DFT results

Calculations on Y3GeTe2 (C2/m) with HSE06 hybrid DFT yield a V/N of 28.0 Å^3/atom.

Calculations on KLaTl2I6 (R3) with DFT (PBEsol) yield a Debye temperature (elastic) of 66.85 K.

With r2SCAN meta-GGA, we obtain for Fe6Co3Ni (Amm2) a magnetic moment per atom of 2.27 μB per atom.

With DFT (PBEsol), we obtain for NbRuCo2 (P4/mmm) (using the VRuCo2 cell parameters) (remark: without LO-TO splitting) a highest Γ-point phonon frequency of 303 cm-1.

With r2SCAN meta-GGA, we obtain for Cs2ScBiTe4 (P2/m) a calculated VBM–CBM gap of 1.78 eV.

With DFT (PBEsol), we obtain for Zn6S4SeTe (P3m1) (remark: without LO-TO splitting) a highest Γ-point phonon frequency of 334 cm-1.

Calculations on wurtzite zinc monoselenide (-4.5% biaxial (10-10) strain at constant perpendicular cell length) with DFT (PBEsol) yield a strain-induced change in total energy of 49.04 meV/atom and an avg. in-plane stress (+ = tension) of -8.332 GPa.

Calculations on ScRhNiIn (F-43m) with RPA@r2SCAN yield a formation energy of -0.64 eV/atom.

Calculations on SrMg2In (F-43m) with PET-OMAD-S (machine-learned potential) yield a V/N of 26.2 Å^3/atom.

With r2SCAN+D3(BJ), we obtain for ordered AlP0.4As0.6 (I-4m2) a calculated Eg (direct) of 1.876 eV.

With r2SCAN meta-GGA, we obtain for Rb2NaAgTiS4 (C222) an electron band mass of 1.48 m_e.

Calculations on ordered Sn0.25Ge0.125Si0.625 (R3m) with r2SCAN meta-GGA yield a V/N of 23.8 Å^3/atom.